Simulation summary

Crystal & Space group & Method & Result \\
\hline
monoclinic Rb2SrPuO4 & P2/m & r2SCAN shifted to the HSE06 gap & static refractive index n(0) 1.83; high-frequency dielectric constant 3.34; index of refraction n for 589 nm light 1.86; long-wavelength Δn 0.126; birefringence (λ = 589 nm) 0.141; Abbe value 34 \\
RbPaV2O8 & P-3m1 & r2SCAN shifted to the HSE06 gap & static refractive index n(0) 1.86; high-frequency dielectric constant 3.46; index of refraction n for 589 nm light 1.91; long-wavelength Δn 0.072; birefringence (λ = 589 nm) 0.070; Abbe value 23 \\
trigonal BaSr2O3 & P-3m1 & r2SCAN shifted to the HSE06 gap & static refractive index n(0) 1.87; high-frequency dielectric constant 3.49; index of refraction n for 589 nm light 1.91; long-wavelength Δn 0.002; birefringence (λ = 589 nm) 0.003; Abbe value 32 \\
rhombohedral Sr2NI & R-3m & r2SCAN+rVV10 shifted to the HSE06 gap & static refractive index n(0) 2.21; high-frequency dielectric constant 4.90; index of refraction n for 589 nm light 2.35; long-wavelength Δn 0.055; birefringence (λ = 589 nm) 0.067; Abbe value 11 \\
LiAlOS & Pmc21 & r2SCAN shifted to the HSE06 gap & static refractive index n(0) 1.86; high-frequency dielectric constant 3.45; index of refraction n for 589 nm light 1.89; long-wavelength Δn 0.091; birefringence (λ = 589 nm) 0.102; Abbe value 35 \\
orthorhombic BiFeO4 & Cmmm & r2SCAN+U shifted to the HSE06 gap & static refractive index n(0) 2.53; high-frequency dielectric constant 6.39; index of refraction n for 589 nm light 2.95; long-wavelength Δn 0.166; birefringence (λ = 589 nm) 0.486; threshold energy for direct absorption of 1 per micrometer 1.74 eV \\
C21H15NO8 & P1 & r2SCAN+rVV10 shifted to the HSE06 gap & static refractive index n(0) 1.83; high-frequency dielectric constant 3.33; index of refraction n for 589 nm light 1.90; long-wavelength Δn 0.530; birefringence (λ = 589 nm) 0.634; Abbe value 14 \\
KSrCdBr5 & C2/c & r2SCAN+rVV10 shifted to the HSE06 gap & static refractive index n(0) 1.72; high-frequency dielectric constant 2.95; index of refraction n for 589 nm light 1.75; long-wavelength Δn 0.023; birefringence (λ = 589 nm) 0.026; Abbe value 30 \\
Ni2GaO2(BO3) & Pbam & r2SCAN+U shifted to the HSE06 gap & static refractive index n(0) 1.90; high-frequency dielectric constant 3.61; index of refraction n for 589 nm light 1.93; long-wavelength Δn 0.059; birefringence (λ = 589 nm) 0.065; Abbe value 45 \\
BaHgNiF6 & P-31c & r2SCAN+U shifted to the HSE06 gap & static refractive index n(0) 1.55; high-frequency dielectric constant 2.40; index of refraction n for 589 nm light 1.57; long-wavelength Δn 0.029; birefringence (λ = 589 nm) 0.033; Abbe value 48 \\
Rb2Pa2O5F2 & I4/mmm & r2SCAN shifted to the HSE06 gap & static refractive index n(0) 1.75; high-frequency dielectric constant 3.06; index of refraction n for 589 nm light 1.78; long-wavelength Δn 0.080; birefringence (λ = 589 nm) 0.088; Abbe value 37 \\
tetragonal CsMnBi & P4/nmm & r2SCAN+rVV10 shifted to the HSE06 gap & static refractive index n(0) 3.01; high-frequency dielectric constant 9.06; index of refraction n for 589 nm light 3.92; long-wavelength Δn 0.281; birefringence (λ = 589 nm) 0.243; threshold energy for direct absorption of 1 per micrometer 1.36 eV \\
FrH4I3 & C2/m & r2SCAN+rVV10 shifted to the HSE06 gap & static refractive index n(0) 2.12; high-frequency dielectric constant 4.51; index of refraction n for 589 nm light 2.55; long-wavelength Δn 1.107; birefringence (λ = 589 nm) 1.943; threshold energy for direct absorption of 1 per micrometer 2.62 eV \\
orthorhombic BaPbGa4O8 & Imm2 & r2SCAN shifted to the HSE06 gap & static refractive index n(0) 1.89; high-frequency dielectric constant 3.56; index of refraction n for 589 nm light 1.93; long-wavelength Δn 0.025; birefringence (λ = 589 nm) 0.026; Abbe value 30 \\
triclinic Cu2CoSeO6 & P-1 & r2SCAN+U shifted to the HSE06 gap & static refractive index n(0) 2.45; high-frequency dielectric constant 6.02; index of refraction n for 589 nm light 3.21; long-wavelength Δn 0.261; birefringence (λ = 589 nm) 0.517; threshold energy for direct absorption of 1 per micrometer 2.06 eV \\
monoclinic C12H6O2S2 & P21/c & r2SCAN+rVV10 shifted to the HSE06 gap & static refractive index n(0) 2.11; high-frequency dielectric constant 4.44; index of refraction n for 589 nm light 2.41; long-wavelength Δn 0.916; birefringence (λ = 589 nm) 1.505; threshold energy for direct absorption of 1 per micrometer 2.56 eV \\
hexagonal AgCoO2 & P63/mmc & r2SCAN+U shifted to the HSE06 gap & static refractive index n(0) 2.67; high-frequency dielectric constant 7.14; index of refraction n for 589 nm light 2.86; long-wavelength Δn 0.126; birefringence (λ = 589 nm) 0.149; Abbe value 11 \\
trigonal Cs2PoO3 & P-3 & r2SCAN+rVV10 shifted to the HSE06 gap & static refractive index n(0) 1.82; high-frequency dielectric constant 3.31; index of refraction n for 589 nm light 1.86; long-wavelength Δn 0.080; birefringence (λ = 589 nm) 0.092; Abbe value 27 \\
monoclinic C16H21NO2 & P21 & r2SCAN+rVV10 shifted to the HSE06 gap & static refractive index n(0) 1.67; high-frequency dielectric constant 2.78; index of refraction n for 589 nm light 1.69; long-wavelength Δn 0.138; birefringence (λ = 589 nm) 0.152; Abbe value 40 \\
monoclinic TbYNBr3 & C2/m & r2SCAN+rVV10 shifted to the HSE06 gap & static refractive index n(0) 2.08; high-frequency dielectric constant 4.31; index of refraction n for 589 nm light 2.14; long-wavelength Δn 0.059; birefringence (λ = 589 nm) 0.068; Abbe value 22 \\
tetragonal NbOCl3 & P42/mnm & r2SCAN+rVV10 shifted to the HSE06 gap & static refractive index n(0) 2.14; high-frequency dielectric constant 4.59; index of refraction n for 589 nm light 2.26; long-wavelength Δn 0.029; birefringence (λ = 589 nm) 0.042; Abbe value 13 \\
Co2(CO3)Cl2 & P21/m & r2SCAN+U+rVV10 shifted to the HSE06 gap & static refractive index n(0) 1.84; high-frequency dielectric constant 3.40; index of refraction n for 589 nm light 1.88; long-wavelength Δn 0.049; birefringence (λ = 589 nm) 0.054; Abbe value 28 \\
Ba3CaPb2O6 & P-3m1 & r2SCAN shifted to the HSE06 gap & static refractive index n(0) 2.11; high-frequency dielectric constant 4.44; index of refraction n for 589 nm light 2.20; long-wavelength Δn 0.017; birefringence (λ = 589 nm) 0.003; Abbe value 16 \\
trigonal Na3Bi & P-3c1 & r2SCAN+rVV10 shifted to the HSE06 gap & static refractive index n(0) 3.27; high-frequency dielectric constant 10.7; index of refraction n for 589 nm light 4.11; long-wavelength Δn 0.176; birefringence (λ = 589 nm) 0.734; threshold energy for direct absorption of 1 per micrometer 0.41 eV \\
trigonal TlCaMoCl6 & P-31c & r2SCAN+U+rVV10 shifted to the HSE06 gap & static refractive index n(0) 1.86; high-frequency dielectric constant 3.48; index of refraction n for 589 nm light 1.92; long-wavelength Δn 0.001; birefringence (λ = 589 nm) 0.004; Abbe value 21 \\
SrCa4S5 & C2/m & r2SCAN shifted to the HSE06 gap & static refractive index n(0) 2.11; high-frequency dielectric constant 4.47; index of refraction n for 589 nm light 2.19; long-wavelength Δn 0.000; birefringence (λ = 589 nm) 0.000; Abbe value 20 \\
orthorhombic GeOSe & I212121 & r2SCAN shifted to the HSE06 gap & static refractive index n(0) 2.14; high-frequency dielectric constant 4.58; index of refraction n for 589 nm light 2.24; long-wavelength Δn 0.225; birefringence (λ = 589 nm) 0.280; threshold energy for direct absorption of 1 per micrometer 3.38 eV \\
triclinic C9H9N3O6 & P-1 & r2SCAN+rVV10 shifted to the HSE06 gap & static refractive index n(0) 1.77; high-frequency dielectric constant 3.13; index of refraction n for 589 nm light 1.84; long-wavelength Δn 0.448; birefringence (λ = 589 nm) 0.552; Abbe value 13 \\
monoclinic (H3O)Br·H2O & P21/c & r2SCAN+rVV10 shifted to the HSE06 gap & static refractive index n(0) 1.62; high-frequency dielectric constant 2.63; index of refraction n for 589 nm light 1.64; long-wavelength Δn 0.024; birefringence (λ = 589 nm) 0.025; Abbe value 46 \\
trigonal Ra3PoSe2 & P-3m1 & r2SCAN+rVV10 shifted to the HSE06 gap & static refractive index n(0) 2.30; high-frequency dielectric constant 5.27; index of refraction n for 589 nm light 2.50; long-wavelength Δn 0.008; birefringence (λ = 589 nm) 0.010; threshold energy for direct absorption of 1 per micrometer 2.49 eV \\
Cs2RbCa2Cl7 & I4/mmm & r2SCAN+rVV10 shifted to the HSE06 gap & static refractive index n(0) 1.62; high-frequency dielectric constant 2.63; index of refraction n for 589 nm light 1.64; long-wavelength Δn 0.005; birefringence (λ = 589 nm) 0.005; Abbe value 47 \\
triclinic KFe(NO3)(PO4) & P-1 & r2SCAN+U shifted to the HSE06 gap & static refractive index n(0) 1.69; high-frequency dielectric constant 2.84; index of refraction n for 589 nm light 1.72; long-wavelength Δn 0.119; birefringence (λ = 589 nm) 0.124; Abbe value 24 \\